DFT results

* ordered Ge0.375Si0.625 (R3m), lattice parameters set to Sn3Si5 values: HISS+SOC calculated minimum direct band gap 1.056 eV
* ordered Sn0.1Ge0.3Si0.6 (I-4m2), under uniaxial strain of -1% in the [110] direction: LAK calculated minimum direct band gap 0.794 eV
* BaPdO3 (P6_322), lattice parameters set to CaPdO3 values: DFT (PBEsol) calculated band gap 1.55 eV
* CaCu2Ga3 (P6/mmm): r2SCAN meta-GGA density of states within about 0.2 eV of the Fermi energy 0.244 states/eV per atom, Drude plasma energy ħω_p averaged over directions 6.188 eV, unscreened plasma energy in the basal plane 6.221 eV, Drude plasma energy ħω_p along the c axis 6.120 eV, ⟨ρλ⟩ (orientational average) 13.31 10⁻¹⁶ Ω m², basal-plane ρλ 13.18 10⁻¹⁶ Ω m²
* MnCr2Se4 (P-1), -2% biaxial strain in the (001) plane: PBEsol+DMFT maximum PM-phase persistent d-shell moment 4.532 μB, largest instantaneous d-shell moment m_inst 4.589 μB
* Ta4NbW (C2/m), +1.6% (010) biaxial strain: r2SCAN meta-GGA (remark: without LO-TO splitting) ω_max(Γ) 202 cm^-1
* rutile niobium(IV) oxide, lattice parameters set to MoO2 values: DFT (PBEsol) lowest zone-center optical phonon frequency (negative if imaginary) -69.24 cm^-1
* InAl3TeSe3 (Cm): rVV10 bulk modulus K 28 GPa
* NiSc (Cmcm): DFT (PBEsol) lowest zone-center optical phonon frequency (negative if imaginary) 144.6 cm^-1
* Fe2RuZn3 (P4/mmm), lattice parameters set to Fe2RuAl3 values: HSEsol (remark: doubtful: it relaxed to a cell whose proportions differ from the given one's by over 8%) density of states within about 0.2 eV of the Fermi energy 0.316 states/eV per atom, spin polarization around the Fermi energy -34.33 %, maximum spin magnetic moment on a single atom 3.167 μB
* Li2Ga2Se3Te (C2): DFT (PBEsol) bulk modulus K 36 GPa
* Cr2Mn3Al (P4/mmm), +1.5% (001) biaxial strain: HSEsol (remark: without LO-TO splitting) ω_max(Γ) 445 cm^-1
* Mg2ZnP2 (P3m1): PET-MAD-S 1.6 (machine-learned potential) formation energy -0.64 eV atom⁻¹
* CaLaNi2Si4 (Amm2), at 6 GPa: PET-MAD-S 1.6 (machine-learned potential) (remark: without LO-TO splitting) ω_max(Γ) 411 cm^-1
* BaMgAg2Ga (Imm2): PET-MAD-S 1.6 (machine-learned potential) (remark: doubtful: it relaxed to a cell whose proportions differ from the given one's by over 8%) formation energy -0.28 eV atom⁻¹
* ScCu2Ga4 (R-3m), lattice parameters set to ScIr2Ga4 values: r2SCAN meta-GGA phonon-limited basal-plane resistivity at room temperature 20.94 μΩ cm, ρph(300 K) along c 26.88 μΩ cm, electron-phonon coupling constant λ 0.468, electron mean free path (EMFP) at room temperature 6.780 nm
* Ti6O (P-31m), under uniaxial strain of -1% in the [11-20] direction: CHGNet 0.3.0 (machine-learned potential) ΔE vs. the undeformed cell 0.419 meV per atom, tension-positive uniaxial stress -0.412 GPa
* Al2Ga2SbAs3 (Pmm2): DFT-LDA cell volume per atom 23.7 Å³ per atom
* Al5PAsSb3 (Imm2): PET-OMAD-S (machine-learned potential) lowest zone-center optical phonon frequency (negative if imaginary) 53.45 cm^-1, mean phonon thermal conductivity κph at a temperature of 300 K 18.79 W m-1 K-1, average lattice thermal conductivity of the isotopically pure crystal at room temperature 18.97 W m-1 K-1
* Be2SSe (P-4m2), at 8 GPa: r2SCAN meta-GGA unit cell dimension a 3.460 angstrom, cell length c 4.887 angstrom, density 3.664 g/cc, nearest-neighbor distance averaged over all atoms 2.099 angstrom, minimum first-shell distance around Be 2.079 angstrom, longest Be bond length in the first coordination shell 2.158 angstrom
* Li3MoO3F3 (R3), at 6 GPa: DFT (PBEsol) static εr 8.8
* Ti3Si (I4/mmm): r2SCAN meta-GGA formation energy -0.45 eV atom⁻¹
* Ba2LuPO6 (Fm-3m): SevenNet-l3i5+D3(BJ) (machine-learned potential) (remark: without LO-TO splitting) ω_max(Γ) 717 cm^-1
* LiFeHf2O6 (R3): Hartree-Fock bulk modulus K 158 GPa
* ordered Ge0.125Si0.875 (Cm): r2SCAN meta-GGA calculated minimum direct band gap 1.078 eV
* Sr2PtRh3 (R-3m): rev-vdW-DF2 formation energy -0.45 eV atom⁻¹
* CsRhF6 (R-3): DFT (PBEsol) elastic stiffness coefficient c13 3.84 GPa, elastic stiffness coefficient c33 27.83 GPa, elastic stiffness coefficient c44 2.83 GPa, maximum spin magnetic moment on a single atom 1.032 μB, isotropic Poisson ratio (VRH) 0.270, longitudinal acoustic velocity (polycrystalline average) 2.021 km s⁻¹
* Ti3MoCuNi (I4/mmm): PET-OMat-S (machine-learned potential) cell volume per atom 14.7 Å³ per atom
* ZrMoSeTe3 (P3m1): r2SCAN+rVV10 cell volume per atom 27.0 Å³ per atom
* Cs2Y2MgCdSe6 (Amm2): r2SCAN meta-GGA CBM effective mass 0.62 mₑ
* ZnInGaSe2STe (P1): optB88-vdW cell volume per atom 27.2 Å³ per atom
* Cs2Au6Se3S (Cm): PET-MAD-S 1.6 (machine-learned potential) cell volume per atom 30.4 Å³ per atom